crystal & symmetry & functional & volume [Å³/atom] \\
\hline
InY$_{3}$As$_{2}$Br$_{6}$ & Fmmm, orthorhombic & MACE-MPA-0 (machine-learned potential) & 31.7 \\
RbCsSe$_{3}$ & Cmc2$_{1}$, orthorhombic & MACE-MPA-0 (machine-learned potential) & 39.0 \\
Lu$_{4}$S$_{5}$O & C2, monoclinic & PBEsol & 21.1 \\
NbTa$_{2}$Ge$_{6}$ & C222, orthorhombic & PET-MAD-S 1.6 (machine-learned potential) & 16.0 \\
HfSnS4 & Pc & PBEsol & 19.8 \\
GaHg & P213 & PET-MAD-S 1.6 (machine-learned potential) & 22.2 \\
Ga$_{4}$PNAs$_{2}$ & Pm, monoclinic & PET-MAD-S 1.6 (machine-learned potential) & 19.0 \\
Mg2CdZnO4 & P3m1 & PBE & 13.4 \\